r2SCAN meta-GGA gives tetragonal Y₅AgGa₄ [P4/mmm] an average Bader volume per Y atom of 17.2 Å³, an average Bader volume per Ag atom of 29.4 Å³ and an average Bader volume per Ga atom of 28.4 Å³.
r2SCAN meta-GGA gives orthorhombic Ti₅RhGa₆ [Immm] an average Bader volume per Ti atom of 11.6 Å³, an average Bader volume per Rh atom of 18.9 Å³ and an average Bader volume per Ga atom of 17.6 Å³.